Calculated properties

Calculations on YCuOS (space group R-3m, rhombohedral) with GW (G0W0 from r2SCAN) yield a computed bandgap energy of 2.46 eV. Calculations on AgIn3As2Te2 (space group P-4m2) with TASK yield an average electron effective mass of 0.05 m_e. Calculations on Sr2Ru4Ge2AsP (space group Amm2, orthorhombic) (-1% biaxial strain in the (100) plane) with HSEsol+SOC yield a computed bandgap energy of 0.00 eV. Calculations on In2AlGaB2As6 (space group P1) (on the lattice of In2AlGaB2P6) with r2SCAN meta-GGA (remark: without LO-TO splitting) yield a highest-frequency Γ mode without LO–TO splitting of 701 cm^-1. Calculations on Ba2SrB2O6 (space group R-3m, rhombohedral) with DFT (PBEsol) yield a bulk modulus B of 83 GPa. With DFT (PBEsol), we obtain for In4Sn (space group C2/m, monoclinic) (+1.5% biaxial strain in the (001) plane, other dimensions held) an average DOS within approximately ±0.2 eV of the Fermi level of 0.451 states/eV per atom, a strain energy of 3.807 meV/atom and a mean in-plane normal stress in the tension-positive convention of 1.515 GPa. With DFT (PBEsol), we obtain for In4Ga2N3As3 (space group P3m1, trigonal) a bulk modulus B of 82 GPa. With r2SCAN meta-GGA, we obtain for KNa2H3 (space group Immm, orthorhombic) an atomic volume of 17.2 Å³/atom. With Hartree-Fock+SOC, we obtain for LiRhF4 (space group Cmmm) (+2.4% uniaxial strain along [010]) an atomic volume of 11.8 Å³/atom. Calculations on Na2Ga2SeTe3 (space group C2, monoclinic) with HSE06 hybrid DFT yield a computed bandgap energy of 2.44 eV. With r2SCAN meta-GGA, we obtain for InGa2Al3Sb6 (space group P3m1, trigonal) a theoretical density of 4.888 g/cm3, a mean distance to the closest neighbouring atom of 2.683 Å, a cell parameter a of 4.386 Å, a unit-cell parameter c of 21.73 Å and a first-shell ⟨d⟩ at the Sb site of 2.691 Å. Calculations on AgBaIrH6 (space group F-43m, cubic) with DFT (PBEsol) yield a mean high-frequency relative permittivity of 5.290, a direction-averaged n(0) of 2.300 and a birefringence n_∥ − n_⊥ relative to the optic axis of 0.000. With HSE06 hybrid DFT, we obtain for ordered AlAs0.2Sb0.8 (space group R3m, rhombohedral) (+1.5% shear strain between [0001] and [11-20]) (remark: without LO-TO splitting) a highest-frequency Γ mode without LO–TO splitting of 363 cm^-1. With DFT (PBEsol), we obtain for Ca2PtBi3 (space group R32) an average DOS within approximately ±0.4 eV of the Fermi level of 0.474 states/eV per atom, a Voigt–Reuss–Hill shear modulus of 12.02 GPa, a VRH-averaged elastic modulus E of 33.30 GPa, a maximum zone-centre vibrational frequency of the computational cell of 191.6 cm^-1, a Poisson's ratio (Voigt–Reuss–Hill average) of 0.386 and a polycrystalline longitudinal sound velocity of 2.703 km/s. With rVV10, we obtain for MoO3-II (space group P21/m, monoclinic) (+1.5% uniaxial strain along [001]) (remark: without LO-TO splitting) a highest-frequency Γ mode without LO–TO splitting of 995 cm^-1. In the lab, unstrained MoO3 (Pnma) shows a highest zone-centre phonon of 996 cm⁻¹ (298 K, b_u Mo-O1 stretch, infrared spectroscopy). With HSE06 hybrid DFT, we obtain for Hf3TiCN3 (space group P3m1, trigonal) an average DOS within approximately ±0.2 eV of the Fermi level of 0.215 states/eV per atom. With PET-MAD-S 1.6 (machine-learned potential), we obtain for InGaAl2N4 (space group Amm2) an atomic volume of 11.9 Å³/atom. Calculations on Ga3Al2Bi3Sb2 (space group C2, monoclinic) with r2SCAN meta-GGA yield a lowest zone-center optical phonon frequency (negative if imaginary) of 54.41 cm^-1. With HSE06 hybrid DFT, we obtain for Ba2GeSe4 (space group P21/m) a first-shell ⟨d⟩ at the Se site of 2.349 Å. Calculations on HfZrTi2N4 (space group Pmm2, orthorhombic) with PET-MAD-S 1.6 (machine-learned potential) yield a ΔE_f of -1.88 eV per atom. Calculations on Sr2ZnO3 (space group Immm, orthorhombic) with MS-PBEl yield a harmonic average of the effective mass of holes over crystal directions of 1.764 m_e. Calculations on Mg4AgAl (space group I422, tetragonal) with DFT (PBEsol) (remark: without LO-TO splitting) yield a highest-frequency Γ mode without LO–TO splitting of 323 cm^-1. With AM05, we obtain for BaZrAs2O8 (space group C2/m, monoclinic) a computed bandgap energy of 3.96 eV. Calculations on CoAl4 (space group R-3m) with r2SCAN meta-GGA (remark: without LO-TO splitting) yield a highest-frequency Γ mode without LO–TO splitting of 353 cm^-1.